crystal  space group  system  theory  remark  result  experimental value
Sr2Bi2O2S3  C2/m, monoclinic  S_O defect  r2SCAN with HSE06 band edges  further charges may be stable  E(2+/0) - E_VBM 0.39 eV  -
rock-salt cadmium sulfide  -  Ag_Cd defect  HSE06  -  E(+/0) - E_VBM 0.44 eV; E_CBM - E(+/0) 0.80 eV; E(0/−) - E_VBM 0.56 eV; E_CBM - E(0/−) 0.68 eV  CdS (P63mc): defect level above the valence band = 260 meV (for Ag, acceptor)
a-O-La-Al (20 at.% La and 20 at.% Al, balance O)  -  Ag_i defect, arithmetic mean over sites  HSE06  this method failed its lab check; a learned potential made the glass  E(3+/+) - E_VBM 0.98 eV; E_CBM - E(3+/+) 4.29 eV  -
monoclinic barium magnesium disilicate  -  V_O defect, at (0.2, 0.16, 0.77), Wyckoff 8f  r2SCAN with HSE06 band edges  further charges may be stable  E(2+/0) - E_VBM 3.18 eV; E_CBM - E(2+/0) 3.07 eV  -
magnesium cyanamide  P63/mmc, hexagonal  V_Mg defect  HSE06  further charges may be stable  E(0/−) - E_VBM 0.49 eV; E_CBM - E(0/−) 4.48 eV  -
silver indium tungstate  P2/c, monoclinic  W_In defect  r2SCAN with HSE06 band edges  further charges may be stable  E(3+/2+) - E_VBM 1.74 eV; E_CBM - E(3+/2+) 1.78 eV; E(2+/+) - E_VBM 2.29 eV; E_CBM - E(2+/+) 1.23 eV; E(+/0) - E_VBM 2.82 eV; E_CBM - E(+/0) 0.70 eV  -
chalcopyrite CuInS2  I-42d  S on In's site  HSE06  -  E(+/0) - E_VBM 0.26 eV; E_CBM - E(+/0) 0.93 eV; E(0/−) - E_VBM 0.50 eV; E_CBM - E(0/−) 0.69 eV  -
a-O-Zn-Sn (20 at.% Zn and 20 at.% Sn, balance O)  -  Co_i defect, arithmetic mean over sites  HSE06  this method failed its lab check; a learned potential made the glass; often metastable  E(4+/3+) - E_VBM 0.10 eV; E_CBM - E(4+/3+) 2.40 eV  -
Zn2VN3  Cmc21, orthorhombic  H_i defect  DD-RSH-CAM  -  E(+/0) - E_VBM 2.23 eV; E_CBM - E(+/0) 0.53 eV  -
berndtite (tin disulfide)  P-3m1, trigonal  Nb_Sn defect  r2SCAN+rVV10 with HSE06 band edges  further charges may be stable  E(0/−) - E_VBM 1.70 eV; E_CBM - E(0/−) 0.62 eV  -
CuAlSnSe4  I-4  Al vacancy  HSE06  -  E(+/−) - E_VBM 0.48 eV; E_CBM - E(+/−) 1.11 eV; E(−/2−) - E_VBM 1.11 eV; E_CBM - E(−/2−) 0.47 eV  -
Bi2Se2S  R3m, rhombohedral  Sn_Bi defect, site 3a: 0 0 0.2  HSE06  -  E(+/−) - E_VBM 0.76 eV; E_CBM - E(+/−) 0.35 eV  -
a-O-Ta (28.6 at.% Ta, balance O)  -  Co_i defect, arithmetic mean over sites  r2SCAN  the same calculation in HSE06 failed its lab check; a learned potential made the glass  E(4+/3+) - E_VBM 0.13 eV; E(3+/2+) - E_VBM 0.96 eV; E(2+/+) - E_VBM 2.95 eV; E(+/0) - E_VBM 3.71 eV; E(4+/2+) - E_VBM 0.55 eV  -
ordered BeTe0.6Se0.4  I-4m2, tetragonal  Te_i defect  r2SCAN with HSE06 band edges  -  E(0/2−) - E_VBM 2.32 eV; E_CBM - E(0/2−) 0.34 eV  -
RhSnS  P21/c, monoclinic  V_S defect  DD-RSH-CAM  -  E(0/2−) - E_VBM 0.18 eV; E_CBM - E(0/2−) 0.13 eV  -
alpha-Mg2V2O7  P21/c  Co on Mg's site, site 4e at 0.15 0.12 0.46  r2SCAN with HSE06 band edges  -  E(2+/+) - E_VBM 0.75 eV; E_CBM - E(0/−) 0.66 eV  -